Calculations on Na3PAs2Br2 (space group Fmm2) with DFT-PBEsol yield a mean electron mass of 1.23 m_e.
Calculations on aluminum niobate (AlNbO4) (space group P-4m2) (20 GPa) with GLLB-SC (remark: doubtful) yield a mean electron mass of 1.05 m_e.
With PET-OMat-S (machine-learned potential), we obtain for NiAuO2 (space group P-4m2) a bulk modulus of 100 GPa.
With DFT-PBE, we obtain for Ta2NbWCo12 (space group I4/mmm) (+1.6% biaxial strain in the (001) plane) a density of states within about 0.4 eV of the Fermi level of 0.982 states/eV per atom.
With DFT-PBE, we obtain for GaScO3 (space group R3c) (remark: without LO-TO splitting) a top optical phonon of 626 cm-1.
With DFT-PBEsol, we obtain for NiFeB (space group Ima2) a density of states within about 0.2 eV of the Fermi level of 0.792 states/eV per atom, a spin polarisation near the Fermi level of -33.90 % and a largest spin moment on one atom of 1.814 μB.
With SevenNet-0 (machine-learned potential), we obtain for rubidium copper trifluoride (RbCuF3) (space group Pm-3m) a volume of 14.2 Å³/atom.
Calculations on Zn3Cd3SSe5 (space group P3m1) with DFT-PBEsol yield an elastic Debye temperature of 220.3 K.